Computed values

1. HfRh₂P₂ in P3̄m1, #164: rMS-RPBEl volume 15.5 A^3/atom
2. Ba2SrLu4O9 in R32, at 20 GPa: r2SCAN electron effective mass 2.61 m0
3. Hf4Si2CO in P-3m1: PBEsol min. optical phonon freq. at Γ (imag. as negative) 64.19 cm⁻¹
4. C₃H₁₂AlN in R3m, #160, biaxial ε∥ = +1.2%, (112̄0) plane: HSE06+D3 calculated band gap Eg 6.65 eV
5. C12H10Cl2ZnN2O4 in P-1: r²SCAN+D3(BJ) (remark: doubtful) hole conductivity effective mass (directional harmonic mean) 1.518 m0
6. MnFe₂Si₃ in Cmmm, #65: LDA magnetization M 0.64 Bohr magnetons per atom
7. VZr₅C₆ in C2/m, #12: LDA (remark: doubtful: it includes the strain energy of another functional's geometry) ΔEf -0.83 eV/atom
8. C₂H₄P₄ in Cc, #9: MS-B86bl hole conductivity effective mass (directional harmonic mean) 2.517 m0
9. ordered Cd₀.₂₅Hg₀.₇₅S in P4̄3m, #215: BLYP volume 28.6 A^3/atom
10. Ca₂Ni₄AgBi₃ in P4̄m2, #115: r2SCAN volume 20.5 A^3/atom
11. Cu7Cd in Fm-3m, at 5 GPa: r2SCAN density of states N(E) averaged over approximately EF ± 0.2 eV 0.293 states/eV per atom
12. YCo₅ in P6/mmm, #191, uniaxial [112̄0] strain of +2%: PBEsol c 3.874 angstrom, crystallographic density Dx 8.047 g/cc, nearest-neighbor distance averaged over all atoms 2.449 angstrom, shortest Co–neighbor distance in the first coordination shell 2.365 angstrom, d_max from Co to its first coordination shell 2.463 angstrom, mean transverse normal strain -0.630 % [experimental value: unstrained YCo5 (hexagonal, P6/mmm): density 7.59 g/cm³; unstrained YCo5 (CaCu5 type, P6/mmm): a = 4.935, c = 3.955 Å]
13. TaTi in P4/nmm, -1.5% biaxial strain in the (100) plane: BEEF-vdW volume 17.6 A^3/atom
14. La₂Ag₃Al in Fmmm, #69, [001]–[010] shear strain: +2.25%: MS-PBEl calculated band gap Eg 0.00 eV
15. ordered PbS₀.₂₅Se₀.₇₅ in P4/mmm, #123: HSEsol calculated direct band gap 0.597 eV
16. Ti₂Fe₃Al in P4/mmm, #123: MS2 density of states N(E) averaged over approximately EF ± 0.2 eV 0.538 states/eV per atom